DFT results

Calculations on the (001) face of tungsten digermanide (WGe2) [I4/mmm, #139] (outermost layer Ge, subsurface W) with DFT (r2SCAN) yield a work function of 4.58 eV.
Calculations on a BaAuSb(0001) slab [P63/mmc, #194] (outermost layer half a layer of Ba, subsurface AuSb) with r2SCAN+rVV10 yield a surface energy of 0.93 J/m2.
Calculations on the (0001) surface of Y3Ir2PdSn3 [P-62m] (ending in Ir2Sn3 over Y3Pd) with DFT (r2SCAN) yield a work function of 4.58 eV.
With DFT (r2SCAN), we obtain for a Hf3P2(013) slab [Pnma, #62] (outermost layer P, subsurface P and 2 Hf) a work function of 3.69 eV.